First-principles data

low-temperature argyrodite Cu$_{8}$GeS$_{6}$
functional: HSEsol
ΔE$_{f}$: -0.3 eV atom⁻¹
expt.: formation enthalpy -425.9 kJ/mol (α, 298 K, EMF)

Ba5YO6 (C2/m)
functional: r²SCAN
elastic shear modulus: 42 GPa
Young's modulus: 107 GPa